Computed values

## ordered Mg<sub>0.75</sub>Zn<sub>0.25</sub>Se (Pm-3m)
optB88-vdW results
calculated bandgap energy: 0.0 eV